{"formula": "tetragonal Mg2ZnN2", "sg": "I4/mmm", "xc": "DFT (r2SCAN)", "mean linear thermal expansion at 300 K in the full quasi-harmonic approximation by r2SCAN [10⁻⁶/K]": 11.4, "share of the positive part of the expansion at 300 K that modes with a negative Grüneisen parameter cancel, by r2SCAN [%]": 0.00, "lowest thermal expansion in any direction at 300 K by r2SCAN [10⁻⁶/K]": 4.1, "highest thermal expansion in any direction at 300 K by r2SCAN [10⁻⁶/K]": 14.1}
{"formula": "trigonal Sb3Te2", "sg": "P-3m1", "xc": "r²SCAN+rVV10", "mean linear thermal expansion at 300 K in the full quasi-harmonic approximation by r2SCAN [10⁻⁶/K]": 19.1, "share of the positive part of the expansion at 300 K that modes with a negative Grüneisen parameter cancel, by r2SCAN with dispersion forces [%]": 0.00}
{"formula": "cubic UMn", "sg": "I2_13", "xc": "DFT (r2SCAN)", "mean linear thermal expansion at 300 K in the full quasi-harmonic approximation by r2SCAN [10⁻⁶/K]": 15.7, "share of the positive part of the expansion at 300 K that modes with a negative Grüneisen parameter cancel, by r2SCAN [%]": 6}
{"formula": "defect chalcopyrite manganese gallium sulfide", "xc": "DFT (r2SCAN)", "mean linear thermal expansion at 300 K in the full quasi-harmonic approximation by r2SCAN [10⁻⁶/K]": 7.3, "share of the positive part of the expansion at 300 K that modes with a negative Grüneisen parameter cancel, by r2SCAN [%]": 3}
{"formula": "rhombohedral Al6MoO12", "sg": "R-3", "xc": "DFT (r2SCAN)", "mean linear thermal expansion at 300 K in the full quasi-harmonic approximation by r2SCAN [10⁻⁶/K]": 7.8, "share of the positive part of the expansion at 300 K that modes with a negative Grüneisen parameter cancel, by r2SCAN [%]": 0.00}
{"formula": "CoPt3O6", "sg": "Cmmm", "xc": "DFT (r2SCAN)", "mean linear thermal expansion at 300 K in the full quasi-harmonic approximation by r2SCAN [10⁻⁶/K]": 6.3, "share of the positive part of the expansion at 300 K that modes with a negative Grüneisen parameter cancel, by r2SCAN [%]": 0.00}
{"formula": "cubic Ca4Bi3", "sg": "I-43d", "xc": "r²SCAN+rVV10", "mean linear thermal expansion at 300 K in the full quasi-harmonic approximation by r2SCAN [10⁻⁶/K]": 19.7, "share of the positive part of the expansion at 300 K that modes with a negative Grüneisen parameter cancel, by r2SCAN with dispersion forces [%]": 0.00, "thermal pressure coefficient with every mode excited by r2SCAN with dispersion forces [MPa/K]": 2.05}
{"formula": "anti-Th3P4-type La4Bi3", "xc": "r²SCAN+rVV10", "mean linear thermal expansion at 300 K in the full quasi-harmonic approximation by r2SCAN [10⁻⁶/K]": 10.9, "share of the positive part of the expansion at 300 K that modes with a negative Grüneisen parameter cancel, by r2SCAN with dispersion forces [%]": 0.00, "thermal pressure coefficient with every mode excited by r2SCAN with dispersion forces [MPa/K]": 1.56}